First-principles data

crystal & case & functional & remark & result \\
\hline
bare Ru(0001) slab & reaction Ru(EtCp)2 → C14H17Ru* + H* (by C-H scission; Ru(EtCp)2 = bis(ethylcyclopentadienyl)ruthenium) at a full inhibitor layer of diethyl disulfide (bound by Et2S2 → 2 C2H5S*; 2.5 per nm²), less one molecule per cell,, 1.57 nm² cell & rev-vdW-DF2//r2SCAN+rVV10 & not checked against measurements & transition-state energy relative to the separated reactants -0.43 eV; Ea from the adsorbed state 0.54 eV; change in transition-state energy due to the inhibitor (inhibited − uninhibited, most favorable site on each) 1.41 eV; reaction energy to the adsorbed products, relative to the separated reactants -1.30 eV \\
amorphous Al2O3 surface with an OH density of 7.2 nm⁻² & reaction [C6H5S]* + MoCl5 → Cl* + [C6H5S]MoCl4 at a full inhibitor layer of benzenethiol (bound by PhSH + OH* → C6H5S* + H2O; 2.7 per nm²), 1.11 nm² cell & HSE06-D3(BJ)//r2SCAN+rVV10 & not checked against measurements; a higher saddle may lie on the way; a lower path may exist; one patch of a glass that a learned potential made; the slab has a lower form; the top may be a constrained point on the way into the layer & transition-state energy relative to the separated reactants -0.77 eV \\
BPSG oxide with atomic ratios B/Si = 3/14 and P/Si = 2/14 (simulation cell Si28B6P4O75) & reaction P=O + HF → P(F)-OH of one molecule with one P=O bond, at one 1.45 Å bond picked as typical, with the attacked P bonded to O at 1.45, O at 1.57, O at 1.57 and O at 1.58 Å, and the double bond's O to P at 1.45 Å, the 2nd of 2 such & r2SCAN on r2SCAN+rVV10 geometries & barely checked against measurements; the glass is a bond-switching model; probably about 0.2 eV too low, to judge by coupled cluster on molecules & ETS (vs. free gas + empty glass) 0.45 eV; activation energy relative to the molecule's lowest-energy state next to the bond 1.21 eV \\
amorphous SiO2 surface with an OH density of 4.1 nm⁻² & reaction O-[C8H11O2Si]* + MoO2Cl2 → O-MoOCl2(O[C8H11O2Si])* at a full inhibitor layer of trimethoxy(phenyl)silane (bound by SiPh(OMe)3 + H* → SiC8H11O2* + CH4O; 2.1 per nm²), 1.45 nm² cell & r2SCAN+rVV10 & not checked against measurements; one patch of a glass that a learned potential made; the slab has a lower form & transition-state energy relative to the separated reactants 0.64 eV; Ea from the adsorbed state 1.37 eV; reaction energy to the adsorbed products, relative to the separated reactants -0.70 eV \\
hydroxylated m-ZrO2(-111) slab carrying 4.5 bridging OH per nm² & reaction [C4H11O3P]* + Ru(tmm)(CO)3 → [C4H11O3P]Ru(tmm)(CO)2* + CO (Ru(tmm)(CO)3 = tricarbonyl(trimethylenemethane)ruthenium) at a full inhibitor layer of butylphosphonic acid (bound by BuPO3H2 + OH* → PC4H10O3* + H2O; 4.5 per nm²), less one molecule per cell,, 1.33 nm² cell & r2SCAN+rVV10 & not checked against measurements; from a constrained structure, not a true saddle; the reference layer relaxed to a lower form & transition-state energy relative to the separated reactants 1.85 eV; Ea from the adsorbed state 2.44 eV \\
bare W(110) & reaction [C2H3O2]* + MoCp2H2 → H* + [C2H3O2]MoH(C5H5)2* (MoCp2H2 = bis(cyclopentadienyl)dihydridomolybdenum) at a full inhibitor layer of acetic acid (bound by AcOH → C2H3O2* + ½ H2; 7.4 per nm²), 1.48 nm² cell & r2SCAN+rVV10 & not checked against measurements; from a constrained structure, not a true saddle & transition-state energy relative to the separated reactants 8.80 eV; Ea from the adsorbed state 9.31 eV \\
amorphous HfO2 surface with an OH density of 6.7 nm⁻² & reaction [C4H10O3P]H* + Hf(NEtMe)4 → [C4H10O3P]Hf(NEtMe)3* + HNEtMe (Hf(NEtMe)4 = tetrakis(ethylmethylamido)hafnium) at a full inhibitor layer of butylphosphonic acid (bound by BuPO3H2 + OH* → PC4H10O3* + H2O; 3.3 per nm²), 1.19 nm² cell & ωB97M-V//r2SCAN+rVV10 & not checked against measurements; from a constrained structure, not a true saddle; one patch of a glass that a learned potential made & transition-state energy relative to the separated reactants -0.37 eV; Ea from the adsorbed state 0.53 eV \\
adsorbate-free Si(001)-(2×1) with one Sn atom immediately below the reaction site & reaction AsH3(g) → AsH2* + H* (dissociative adsorption) at the two atoms of one dimer (bare Si and bare Si), 2.36 nm² cell & HSE06-D3(BJ)//r2SCAN+rVV10 & r2SCAN+rVV10 missed its lab check on barriers & transition-state energy relative to the separated reactants -0.50 eV; reverse activation energy 2.04 eV \\
bare Mo(110) slab & reaction [C4H9S]* + Mo(cht)(CO)3 → [C4H9S]Mo(cht)(CO)2* + CO (Mo(cht)(CO)3 = tricarbonyl(cycloheptatriene)molybdenum) at a full inhibitor layer of butanethiol (bound by BuSH → C4H9S* + ½ H2; 5.9 per nm²), less one molecule per cell,, 1.54 nm² cell & r2SCAN+rVV10 & not checked against measurements; a structure isn't fully relaxed; from a constrained structure, not a true saddle & transition-state energy relative to the separated reactants 4.02 eV; Ea from the adsorbed state 4.66 eV \\
amorphous Si3N4 with surface densities of 4.3 NH2 and 4.3 NH per nm² & reaction [C5H7O2]* + Hf(NMe2)4 → NMe2* + [C5H7O2]Hf(NMe2)3 (Hf(NMe2)4 = tetrakis(dimethylamido)hafnium) at a full inhibitor layer of acetylacetone (enol) (bound by Hacac + NH2* → C5H7O2* + NH3; 3.4 per nm²), 1.16 nm² cell & optB88-vdW//r2SCAN+rVV10 & not checked against measurements; from a constrained structure, not a true saddle; its edge-sharing tetrahedra may be unusually reactive; one patch of a glass that a learned potential made; other bonds change too; the slab has a lower form & transition-state energy relative to the separated reactants 4.33 eV; Ea from the adsorbed state 5.50 eV \\
Cu2O(100) with 5.6 bridging OH per nm² (a model of copper's native oxide) & reaction O-[C6H11]* + Hf(NMe2)4 → O-Hf(NMe2)3* + [C6H11]NMe2 (Hf(NMe2)4 = tetrakis(dimethylamido)hafnium) at a full inhibitor layer of 3-hexyne (bound by hexyne + H* → C6H11*; 2.8 per nm²), 1.43 nm² cell & r2SCAN+rVV10 & not checked against measurements; a higher saddle may lie on the way; from a constrained structure, not a true saddle & transition-state energy relative to the separated reactants 2.21 eV; Ea from the adsorbed state 2.80 eV \\
bare Cu(111) & reaction [C2H3O2]* + Hf(MeCp)2Me(OMe) → Me* + [C2H3O2]Hf(MeCp)2(OMe)* (Hf(MeCp)2Me(OMe) = methoxo(methyl)bis(methylcyclopentadienyl)hafnium) at a full inhibitor layer of acetic acid (bound by AcOH → C2H3O2* + ½ H2; 6.7 per nm²), 1.48 nm² cell & rev-vdW-DF2//r2SCAN+rVV10 & not checked against measurements; a higher saddle may lie on the way; an unconfirmed saddle & transition-state energy relative to the separated reactants 2.25 eV; Ea from the adsorbed state 2.77 eV \\
TiN(100) (clean surface) & reaction Mo(PhEt)2 → Mo(PhEt)* + PhEt* (Mo(PhEt)2 = bis(ethylbenzene)molybdenum) at a full inhibitor layer of acetic acid (bound by AcOH → C2H3O2* + ½ H2; 5.6 per nm²), less one molecule per cell,, 1.78 nm² cell & rev-vdW-DF2//r2SCAN+rVV10 & not checked against measurements; a spectator ligand has slipped on or left its metal; from a constrained structure, not a true saddle & transition-state energy relative to the separated reactants 2.08 eV; Ea from the adsorbed state 2.92 eV; change in transition-state energy due to the inhibitor (inhibited − uninhibited, most favorable site on each) 1.87 eV \\
a-WO3 with 4.1 OH/nm² (W native oxide model) & reaction O-H* + MoCl5 → O-MoCl4* + HCl at a full inhibitor layer of (dimethylamino)trimethylsilane (bound by SiMe3(NMe2) + H* → SiC3H9* + C2H7N; 2.7 per nm²), 1.46 nm² cell & rev-vdW-DF2//r2SCAN+rVV10 & not checked against measurements; from a constrained structure, not a true saddle; may be too low, as electrons probably enter the slab's coarsely sampled conduction band; one patch of a glass that a learned potential made; the true top may be higher & transition-state energy relative to the separated reactants 2.01 eV; Ea from the adsorbed state 2.45 eV; change in transition-state energy due to the inhibitor (inhibited − uninhibited, most favorable site on each) 2.11 eV \\